Calculations on rutile hafnium oxide(110) in P42/mnm, no. 136 (thickness t = 10.4 Å) with HSE yield an electron affinity of 3.57 eV. In the lab, HfO2 (phase not stated) shows an electron affinity of 2.7 eV.
With HSE06@PBE, we obtain for the (11-20) surface plane of AgHF2 (silver bifluoride) in R-3m, no. 166 (thickness t = 5.5 Å) an electron affinity of 3.47 eV.
With GGA-PBE, we obtain for ordered In0.25Ga0.75As(010) in Cm, no. 8 (thickness t = 6.2 Å) an electron affinity of 4.35 eV.
Calculations on cubic mercury telluride(110) in F-43m, no. 216 (thickness t = 11.5 Å) with GGA-PBEsol yield an electron affinity of 4.46 eV. Experiment gives HgTe (F-43m) an electron affinity of 5.5 eV.
With PBE+D3(BJ), we obtain for chalcopyrite-type LiPN2(110) (thickness t = 6.4 Å) an electron affinity of 2.96 eV.
With HSE06@PBE, we obtain for La2WO6(11-20) in R-3, no. 148 (thickness t = 6.4 Å) an electron affinity of 2.00 eV.
With GGA-PBEsol, we obtain for the (11-20) surface of InGaPSb in R3m (8.4 Å film) an electron affinity of 4.00 eV.
Calculations on a 2D sheet of ordered Sn0.5Ge0.5Se2 with HSE06@PBE yield an electron affinity of 5.31 eV.
With r²SCAN, we obtain for a sheet of CdI2 (under +2.25% of biaxial strain in its plane) an electron affinity of 3.77 eV.
With HSE06@PBE, we obtain for ordered Ge0.5Si0.5O2(100) in Pmn21, no. 31 (thickness t = 7.0 Å) an electron affinity of 5.50 eV.
With HSE06@PBE, we obtain for a 2D sheet of Hf2ZrS6 in C2/m, no. 12 (1-layer slab) an electron affinity of 4.81 eV.
Calculations on SnGeSSe(110) in Pmc21, no. 26 (thickness t = 14.6 Å) with GGA-PBE yield an electron affinity of 3.91 eV.